Calculated properties

In-Ga-O in the amorphous phase (In:Ga at. ratio 1:1), In atom (bonded to 4 O; to 5 O without the defect; 3.68 Å from the defect) at an O vacancy (charge +2; the missing O was bonded to 1 In and 2 Ga; nearest metals In at 2.4 Å, Ga at 2.9 Å, In at 3.3 Å, Ga at 3.4 Å and Ga at 3.5 Å) by r2SCAN meta-GGA (remark: not checked against measurements; a learned potential made the glass; includes a lasting rearrangement of the glass; without the cell's charged background, about 0.2 eV higher per unit of positive charge; with the core hole its sign may differ) -> ΔE_B(In 1s, initial state) with respect to the pristine-film In average 0.55 eV, initial-state In 1s core-level binding energy shift relative to the same atom in the defect-free structure 0.03 eV
amorphous-phase In₂O₃, In atom (neighbours O at 2.13, 2.13, 2.18, 2.19, 2.20 and 2.29 Å; nearest metal In at 3.08 Å), pristine, quenched model 7 by r2SCAN meta-GGA (remark: not checked against measurements; a learned potential made the glass) -> ΔE_B(In 1s, initial state) with respect to the pristine-film In average 0.07 eV